Computed values

Q: What does r2SCAN+U give for rhombohedral ordered Mg0.5Zn0.5Fe2O4 in R3m, No. 160?
A: The first-neighbor distance r(Fe–O) is 1.91 Å, the first-neighbor distance r(Zn–O) is 1.95 Å and the first-neighbor distance r(Mg–O) is 2.05 Å.

Task: estimate the r2SCAN meta-GGA result for LuPd2Sn in Fm-3m.
Answer: first-neighbor distance r(Lu–Pd) 2.89 Å and first-neighbor distance r(Pd–Sn) 2.89 Å

Task: estimate the r2SCAN meta-GGA result for pyrochlore In2Ru2O7.
Answer: first-neighbor distance r(Ru–O) 1.97 Å and first-neighbor distance r(In–O) 2.16 Å

Q: What does r2SCAN meta-GGA give for MgP2 in P43212?
A: The first-neighbor distance r(P–P) is 2.17 Å and the first-neighbor distance r(Mg–P) is 2.55 Å.

Q: What does r2SCAN meta-GGA give for Ca2BiScO6 in P21/c?
A: The first-neighbor distance r(Bi–O) is 2.10 Å, the first-neighbor distance r(Sc–O) is 2.10 Å and the first-neighbor distance r(Ca–O) is 2.33 Å.

Q: What does r2SCAN meta-GGA give for xenotime-type europium(III) arsenate?
A: The first-neighbor distance r(As–O) is 1.69 Å and the first-neighbor distance r(Eu–O) is 2.36 Å.

Task: estimate the r2SCAN meta-GGA result for tetragonal PrOBr (praseodymium oxybromide) in P4/nmm, No. 129.
Answer: first-neighbor distance r(Pr–O) 2.37 Å and first-neighbor distance r(Pr–Br) 3.28 Å

Task: estimate the r2SCAN meta-GGA result for tetragonal LaCu4P3 (lanthanum copper phosphide) in P4/nmm, No. 129.
Answer: first-neighbor distance r(P–P) 2.28 Å, first-neighbor distance r(Cu–P) 2.38 Å and first-neighbor distance r(La–P) 3.05 Å

Q: What does r2SCAN+rVV10 give for TeO2 in C2/c?
A: The first-neighbor distance r(Te–O) is 1.92 Å.

Task: estimate the r2SCAN meta-GGA result for tetragonal Ba3Sc2F12 (barium scandium fluoride) in P4/mbm, No. 127.
Answer: first-neighbor distance r(Sc–F) 2.05 Å and first-neighbor distance r(Ba–F) 2.65 Å

Q: What does r2SCAN+U give for orthorhombic Na2UO2(BO3) in Cmcm, No. 63?
A: The first-neighbor distance r(B–O) is 1.36 Å, the first-neighbor distance r(U–O) is 1.91 Å and the first-neighbor distance r(Na–O) is 2.36 Å.

Q: What does r2SCAN+U give for VWO4 in I41md?
A: The first-neighbor distance r(W–O) is 1.91 Å and the first-neighbor distance r(V–O) is 1.98 Å.

Task: estimate the r2SCAN+rVV10 result for black phosphorus.
Answer: first-neighbor distance r(P–P) 2.21 Å

Q: What does r2SCAN meta-GGA give for SrCaO2 in P4/mmm?
A: The first-neighbor distance r(Ca–O) is 2.50 Å and the first-neighbor distance r(Sr–O) is 2.50 Å.

Q: What does r2SCAN meta-GGA give for orthorhombic Sr4Cu3Mn2O4S4 in Ibam, No. 72?
A: The first-neighbor distance r(Mn–O) is 1.98 Å, the first-neighbor distance r(Cu–S) is 2.39 Å and the first-neighbor distance r(Sr–O) is 2.61 Å.

Task: estimate the r2SCAN meta-GGA result for tetragonal CrSiAsO in P4/nmm, No. 129.
Answer: first-neighbor distance r(Cr–O) 2.04 Å and first-neighbor distance r(Si–As) 2.46 Å

Task: estimate the r2SCAN meta-GGA result for YBiO3 in R3c.
Answer: first-neighbor distance r(Bi–O) 2.22 Å and first-neighbor distance r(Y–O) 2.22 Å

Task: estimate the r2SCAN+U+rVV10 result for orthorhombic NaFeCl4 (sodium tetrachloroferrate) in P212121, No. 19.
Answer: first-neighbor distance r(Fe–Cl) 2.20 Å and first-neighbor distance r(Na–Cl) 2.77 Å

Task: estimate the r2SCAN+rVV10 result for tetragonal Ba(PF6)2 (barium hexafluorophosphate) in P-4m2, No. 115.
Answer: first-neighbor distance r(P–F) 1.56 Å and first-neighbor distance r(Ba–F) 2.77 Å

Q: What does r2SCAN meta-GGA give for trigonal ordered Cd0.25Zn0.75O in P3m1, No. 156?
A: The first-neighbor distance r(Zn–O) is 1.94 Å and the first-neighbor distance r(Cd–O) is 2.14 Å.

Q: What does r2SCAN+U give for Ba3Fe2O8 in C2/m?
A: The first-neighbor distance r(Fe–O) is 1.71 Å and the first-neighbor distance r(Ba–O) is 2.61 Å.

Task: estimate the r2SCAN meta-GGA result for orthorhombic BaLaGaO4 (barium lanthanum gallium oxide) in P212121, No. 19.
Answer: first-neighbor distance r(Ga–O) 1.84 Å, first-neighbor distance r(La–O) 2.36 Å and first-neighbor distance r(Ba–O) 2.56 Å

Q: What does r2SCAN+U give for rhombohedral Zn2Al3CrO8 (zinc aluminum chromium oxide) in R-3m, No. 166?
A: The first-neighbor distance r(Al–O) is 1.91 Å, the first-neighbor distance r(Zn–O) is 1.95 Å and the first-neighbor distance r(Cr–O) is 1.98 Å.

Q: What does r2SCAN meta-GGA give for tetragonal BaAu2F8 (barium gold fluoride) in I-4, No. 82?
A: The first-neighbor distance r(Au–F) is 1.91 Å and the first-neighbor distance r(Ba–F) is 2.59 Å.

Task: estimate the r2SCAN+rVV10 result for rhombohedral ordered MgTe0.75Se0.25 in R3m, No. 160.
Answer: first-neighbor distance r(Mg–Se) 2.57 Å and first-neighbor distance r(Mg–Te) 2.76 Å

Task: estimate the r2SCAN meta-GGA result for orthorhombic InGa2N3 (indium gallium nitride) in Cmc21, No. 36.
Answer: first-neighbor distance r(Ga–N) 1.95 Å and first-neighbor distance r(In–N) 2.16 Å

Q: What does r2SCAN meta-GGA give for Ba4OF6 in P42/nmc?
A: The first-neighbor distance r(Ba–O) is 2.56 Å and the first-neighbor distance r(Ba–F) is 2.62 Å.

Q: What does r2SCAN meta-GGA give for orthorhombic Ge2SiS6 in Ibam, No. 72?
A: The first-neighbor distance r(Si–S) is 2.13 Å and the first-neighbor distance r(Ge–S) is 2.23 Å.

Q: What does r2SCAN+U give for orthorhombic FeZrF6 (iron zirconium fluoride) in Immm, No. 71?
A: The first-neighbor distance r(Zr–F) is 2.01 Å and the first-neighbor distance r(Fe–F) is 2.05 Å.

Task: estimate the r2SCAN meta-GGA result for Mg2GaPN4 in Pmn21.
Answer: first-neighbor distance r(P–N) 1.64 Å, first-neighbor distance r(Ga–N) 1.91 Å and first-neighbor distance r(Mg–N) 2.02 Å

Q: What does r2SCAN meta-GGA give for orthorhombic KNaSiF6 (potassium sodium hexafluorosilicate) in Pnma, No. 62?
A: The first-neighbor distance r(Si–F) is 1.68 Å, the first-neighbor distance r(Na–F) is 2.30 Å and the first-neighbor distance r(K–F) is 2.64 Å.

Q: What does r2SCAN meta-GGA give for 2H-SiC in P63mc?
A: The first-neighbor distance r(Si–C) is 1.88 Å.